Crystal; Symmetry; System; Method; Result
monoclinic GaAlS3; Cc, no. 9; (010) face, 12.8 Å slab; HSE06@PBE; ionization energy 7.2 eV
trigonal Hf3Nb3Al2C4; P-3m1, no. 164; Si_C center (next to 6 Nb), 1/12 substitution; GGA-PBE; "a-axis length 3.245 Å; c-axis length 19.47 Å; mean dopant–neighbour distance over the 6 closest atoms 2.437 Å; per-atom volume change ΔV/V0 2.464 %"